First-principles data

compound & system & method & remark & ⁷¹Ga QCC (C_Q) [MHz] \\
\hline
amorphous mixed oxide of indium, gallium and zinc in the atomic proportions 1:4:1 & Ga atom (bonded to 4 O; 3.28 Å from the defect) at interstitial H (charge -1; as H on metal; nearest metals Ga at 1.6 Å, Zn at 1.8 Å, Ga at 2.8 Å, Ga at 2.9 Å and Ga at 3.0 Å) & LAK on r2SCAN geometries & such values missed their lab check; a learned potential made the glass; usually not the lowest form at this charge & 18.7 \\
amorphous Ga2O3 & Ga atom (bonded to 4 O; to 5 O without the defect; 2.03 Å from the defect) at an O vacancy (charge +2; the missing O was bonded to 3 Ga; nearest metals Ga at 1.9 Å, Ga at 1.9 Å, Ga at 2.0 Å, Ga at 3.1 Å and Ga at 3.2 Å) & LAK on r2SCAN geometries & such values missed their lab check; a learned potential made the glass & 16.9 \\
amorphous gallium-zinc oxide (5:1 Ga:Zn) & Ga atom (bonded to 5 O; 3.24 Å from the defect) at interstitial H (charge -1; as a hydroxyl; nearest metals Ga at 2.4 Å, Ga at 2.6 Å, Zn at 2.6 Å, Ga at 2.7 Å and Zn at 2.9 Å) & LAK on r2SCAN geometries & such values missed their lab check; a learned potential made the glass; metals trap two of the electrons; includes a lasting rearrangement of the glass & -16.0 \\
amorphous indium-gallium oxide (1:5 In:Ga) & Ga atom (bonded to 4 O at 1.81 to 1.88 Å), quenched, defect-free, sample ID 3 & HSE06 on r2SCAN geometries & such values missed their lab check; a learned potential made the glass; the sign means little, as η is near 1 & -16.1 \\